Calculated properties

## HfTi2ZrO8 (Amm2)
DFT (PBEsol) results
average distance between Ti and its 8 nearest neighbours: 2.145 angstrom

## Si2GeSn (R3m), (11-20) slab, hydrogen-terminated film, 8.2 Å thick
DFT (PBEsol) results
electron affinity (EA): 3.54 eV

## Zn2SSe (P63mc), (10-10) slab, 10.1 Å thin film
PBE0@PBE results
calculated band gap: 3.46 eV

## SiO2 (Cc), (010) surface, 4.4 Å film
DFT (PBE) results
average nearest-neighbor distance: 1.640 angstrom
vertical distance between the film's topmost and bottommost nuclei: 2.279 angstrom
shortest interatomic distance: 1.621 angstrom

## InBiSc2Te6 (Pm)
PBE+D3(BJ) results
mean atomic volume: 30.3 Å^3/atom

## rhombohedral diantimony triselenide, 2D sheet, N = 2 layers
r²SCAN+D3(BJ) results
electron affinity (EA): 4.85 eV
experimental value: Sb2Se3 (Pnma): electron affinity 4.15 eV

## MgV2O6 (C2/m), (010) surface, 5.2 Å film
DFT (PBE) results
ionisation energy: 7.62 eV

## tin platinum sulfide (SnPt3S8) (P-3m1)
PBE+D3(BJ) results
a: 7.211 angstrom
c: 4.954 angstrom
mass density: 7.148 g cm⁻³
average nearest-neighbor distance: 2.415 angstrom
avg. interlayer spacing: 4.954 angstrom